monoclinic HfMoSn2Se8 (C2/m), (010) biaxial strain, ε = -0.75% | HSE06 | calculated bandgap energy 0.0 eV
tetragonal IrMn (P4/mmm), +1.2% [110]/[001] shear strain | BLYP+SOC | calculated bandgap energy 0.0 eV
tetragonal Cr2FePt9 (P4/mmm) | BLYP | calculated bandgap energy 0.0 eV
tetragonal HfTiRh6 (P4/mmm) | HSE06 | calculated bandgap energy 0.0 eV
trigonal W4SeTe7 (P3m1) | LDA | calculated bandgap energy 0.5 eV
rhombohedral SbInSeTe2 (R3m) | rev-vdW-DF2 (remark: doubtful: the gap is so narrow that the bands may be crossed or inverted) | calculated bandgap energy 0.0 eV
tetragonal WPd (P4/nmm) | PBEsol+DMFT | calculated bandgap energy 0.0 eV
rhombohedral Na2FeRuSe6 (R-3) | HSE06 (remark: doubtful) | calculated bandgap energy 0.0 eV
tetragonal Fe2AgGa3 (P4/mmm), magnetic moments reversed on every other (100) plane | PBEsol+SOC | calculated bandgap energy 0.0 eV
tetragonal MnNi2Pd2Cu3 (P4mm) | PBEsol | calculated bandgap energy 0.0 eV
MnCo2B4 (Immm), spins 90° spiral | LDA | calculated bandgap energy 0.0 eV
trigonal In2Se (indium(I) selenide) (P-3m1) | N12-SX | calculated bandgap energy 0.0 eV
monoclinic PbClI (C2/m) | HSE06 | calculated bandgap energy 3.2 eV
trigonal MgMoF6 (P-31c), (0001) biaxial strain, ε = +0.8% | HSE12s | calculated bandgap energy 2.8 eV
cubic Ne (neon) (Fm-3m), under 4.5 GPa | optB86b-vdW | calculated bandgap energy 12.8 eV [experiment: Ne (solid, Fm-3m) at ambient pressure: band gap 21.4 eV (between occupied and unoccupied single-particle bands)]
hexagonal tungsten disilicide (P6_222), under uniaxial strain of -1.6% in the [1-100] direction | HSE06 | calculated bandgap energy 0.5 eV [experiment: WSi2 (hexagonal, P6222): band gap 0.4 eV (film, thermal gap from intrinsic region above 800 K, metastable phase, sheet resistivity vs temperature)]